Computed values

| Crystal | System | Functional | Remark | Mean position of the majority-spin V d level within the valence band, referenced to Ev [eV] | Bottom of the majority-spin V d level in the valence band (above the valence band edge) [eV] | top of the majority-spin V d level in the valence band above the valence band edge [eV] | Filling of the majority-spin V d level in the valence band [%] | Share on V of the majority-spin V d level in the valence band [%] |
|---|---|---|---|---|---|---|---|---|
| V-doped Si (Fd-3m, 7.7×10²⁰ cm⁻³, 1.56 at.% substitutional V) | periodic array of neutral dopants, at the undoped r2SCAN lattice, no spin-orbit coupling | LAK on r²SCAN geometries | not checked against measurements | -0.96 | -1.29 | -0.44 | 100 | 34 |